Simulation summary

A surface Hf atom (bonded to 6 O, and to F of the adsorbate; 3.3 Å below the adsorbate-free surface's top heavy atom; one of 2 alike) beside reacted F2 (split into 2 × F (on Hf)) on amorphous HfO2 with 6.7 OH per nm² (coverage 0.84 per nm²) was studied in PBEsol ΔSCF on r²SCAN+rVV10 geometries (remark: its lab check passed, but had no case like this; one small patch, and a learned potential made the glass; its calibration, in a metal, may not carry over; other products may be lower; less sure for a transition metal in a compound), where its Hf 4f7/2 XPS binding energy referred to the vacuum level of the surface before adsorption and calibrated to a single measured peak equals 20.47 eV.
the gas-phase reaction SiH3Me → SiH2 + CH4 was studied in transition-state theory on ωB97M(2)//PBE0-D3(BJ) (remark: not checked against measurements), where its common logarithm of the unimolecular rate coefficient in the high-pressure limit (s⁻¹), 200 °C equals -20.1, its common logarithm of the unimolecular rate coefficient in the high-pressure limit (s⁻¹), 300 °C equals -14.1 and its common logarithm of the unimolecular rate coefficient in the high-pressure limit (s⁻¹), 400 °C equals -10.0.
Within r²SCAN, an La atom dissolved interstitially in amorphous Ta36Si14N50 (relaxed from the largest voids, mean over sites) (remark: a learned potential made the glass) is found to have a net atomic charge of La at its resting site from Bader analysis of 1.81 e, a Bader volume of La at its equilibrium site of 18.6 Å^3, a local magnetic moment of La in the relaxed position of 0.0 μB and a first-neighbour distance of the La atom at its local energy minimum of 2.41 angstrom.
SF6 on p(2×2)-O/Ru(0001), 0.25 ML O in hcp hollows (coverage 0.99 per nm², intact) was studied in r²SCAN+rVV10 (remark: at best metastable, as a reacted form is lower in r2SCAN+rVV10), where its length of the shortest adsorbate-to-surface F-Ru bond equals 2.65 angstrom and its largest change in S–F bond distance upon adsorption equals 0.031 angstrom.